Computed values

CdTe (F-43m), interstitial hydrogen at an intrinsic stacking fault on the (111) plane, q = +1 by HSE06 on r2SCAN geometries (remark: not checked against measurements) => minimum segregation energy over sites in the planar fault, for the side of the polar fault on which the defect has the lower energy, negative if bound to the fault -0.026 eV